ordered GaAs₀.₈₇₅P₀.₁₂₅ (F4̄3m), mobile holes (h⁺)
functional: PBEsol on HSE06 bands + spin-orbit coupling
energy of the highest-frequency phonon mode: 42 meV

K2Cu3(SeO3)4 (P-1)
functional: r2SCAN
remark: without LO-TO splitting
highest optical phonon frequency at Γ: 860 1/cm

BaLa₂TiN₄ (Cmcm), mobile holes (h⁺)
functional: r²SCAN + spin-orbit coupling
remark: The undoped crystal's own electrons and holes change the coefficient by 10 μV/K or more up to 10¹⁸ per cm³ at 900 K, and the second set's often at heavier doping and lower temperature too. Those values hang on the gap, and on giving electrons and holes the same relaxation time. r2SCAN usually makes a gap too narrow. HSE06 gives these bands a gap of 1.95 eV
peak relaxation-time-normalized power factor at 300 K: 11 ×10¹⁰ W/(m K² s)
peak relaxation-time-normalized power factor at 600 K: 19 ×10¹⁰ W/(m K² s)
peak relaxation-time-normalized power factor at 900 K: 25 ×10¹⁰ W/(m K² s)

BiSiTe₃ (R3̄)
functional: r²SCAN+rVV10 and r²SCAN
wavenumber of the most intense Raman band: 110 1/cm
strongest Raman peak area as % of total spectral area: 54
Raman efficiency (strongest line): 33000 ×10⁻⁹ per cm per sr
spectrally integrated Raman efficiency (all bands): 62000 ×10⁻⁹ per cm per sr
mean ε_∞: 13.13

MgBeTe₂ (I4̄2d)
functional: r²SCAN+rVV10 and r²SCAN
dimensionless Fröhlich coupling strength for electrons: 0.485
polaronic binding energy of a conduction electron: 21 meV
conduction-band polaron mass: 0.40 m₀
hole–LO-phonon Fröhlich coupling α_h: 0.639
polaronic binding energy of a hole: 28 meV
averaged LO-phonon energy E_LO: 43 meV

Ag3NbTe2Se2 (Cmm2)
functional: r²SCAN and r²SCAN+rVV10
remark: signs depend on the cell's orientation
r51^ion: -0.13 pm/V
r33^ion: 0.46 pm/V
r13^ion: -0.90 pm/V
r23^ion: 0.06 pm/V
r42^ion: 0.30 pm/V

SrZn₂Ti₂O₇ (Imm2)
functional: r2SCAN
remark: signs depend on the cell's orientation
piezoelectric charge constant (d15): 16.4 pC/N
piezoelectric charge constant (d24): 14.7 pC/N
piezoelectric charge constant (d31): -6.4 pC/N
piezoelectric charge constant (d32): -6.7 pC/N
piezoelectric charge constant (d33): 22.7 pC/N

NaBeAs (P6₃/mmc)
functional: r2SCAN
averaged LO-phonon energy E_LO: 31 meV